First-principles data

Compound & Case & Functional & Remark & Result \\
\hline
free-standing (101) slab of polar orthorhombic (Pca21) Hf₀.₅Zr₀.₅O₂ with 12 cation layers & polar along c, Hf and Zr ordered in alternate layers, positive face with 3 adsorbed H₂O minus 1 H⁺, negative face with 3 adsorbed H₂O plus 1 H⁺, all per 37 Å² & r²SCAN+rVV10 & not checked against measurements & mean Bader charge of H2O bound to no cations (at the polarization's negative face) -0.02 e; mean bond distance of H₂O with 1 neighboring cation at the surface with negative polarization charge 2.31 Å; Bader charge averaged over H₂O species bonded to 1 cation at the surface with negative bound charge 0.04 e \\
free-standing (010) slab of polar orthorhombic (Pca21) ZrO₂ with 6 cation layers & polar axis [001], H₂O-covered surfaces (3 H₂O/27 Å² each) & r²SCAN+rVV10 & not checked against measurements & average Bader charge q of non-cation-bound H₂O at the surface 0.00 e \\